DFT results

When an atomically thin sheet of indium tin chromium fluoride (InSnCrF6) [P3] (2L) is calculated with LDA+U (remark: doubtful), the VBM depth below vacuum is 8.5 eV.

We ran r²SCAN on the (010) surface of InGa4P4As [Cm] (5.9 Å film) and found that its VBM depth below vacuum is 5.5 eV.

We ran r²SCAN on a (010)-oriented surface of lead tin sulfide (PbSnS2) [C2/m] (8.2 Å thick film) (remark: doubtful: the cells may differ in a second way, such as a distortion that only some of them made, so their differences needn't come from the stated change) and found that its VBM depth below vacuum is 4.6 eV.

When a (110)-oriented surface of manganese iron fluoride (MnFe2F8) [I-42m] (10.0 Å thick film) is calculated with HSE06 (remark: not the ground state), the VBM depth below vacuum is 8.7 eV.

We ran PBEsol on a CaBiS2Br(110) slab [C2/m] (7.7 Å thick film) and found that its VBM depth below vacuum is 6.0 eV.

When a (010)-oriented surface of KGa intermetallic [Pnma] (8.9 Å thick film) is calculated with mTASK, the VBM depth below vacuum is 1.5 eV.

We ran r²SCAN on the (010) surface of CuAlSTe [Cc] (4.0 Å film) and found that its VBM depth below vacuum is 5.8 eV.

We ran r2SCAN+rVV10+SOC on an atomically thin sheet of titanium platinum selenide (TiPtSe4) [C2/m] (1-layer) and found that its VBM depth below vacuum is 5.4 eV.

When a (100)-oriented surface of calcium hafnium oxide (Ca2HfO4) [Pbam] (5.7 Å thick film) is calculated with r2SCAN+SOC, the VBM depth below vacuum is 5.2 eV.

We ran PBEsol on an InGa4AsSb4(100) slab [Imm2] (4.3 Å thick film) and found that its VBM depth below vacuum is 4.9 eV.

We ran HSE06 on a (10-10)-oriented surface of rubidium silver fluoride (RbAgF2) [R-3m] (4.7 Å thick film) and found that its VBM depth below vacuum is 5.6 eV.

When a (11-20)-oriented surface of magnesium lead sulfide (Mg2PbS3) [P-3m1] (3.8 Å thick film) is calculated with PBEsol, the VBM depth below vacuum is 5.7 eV.

We ran PBEsol on an InAlPAs(100) slab [Pmn21] (4.1 Å thick film) and found that its VBM depth below vacuum is 5.6 eV.

We ran r²SCAN on a (100)-oriented surface of rubidium gallium iodide (Rb4GaI5) [I4] (16.9 Å thick film) and found that its VBM depth below vacuum is 5.2 eV.

We ran r²SCAN on a (10-10)-oriented surface of rubidium thallium iodide (RbTlI2) [R-3m] (7.2 Å thick film) and found that its VBM depth below vacuum is 4.7 eV.

We ran HISS on the (110) surface of CdZnS2 [Pmc21] (10.2 Å film) and found that its VBM depth below vacuum is 6.9 eV.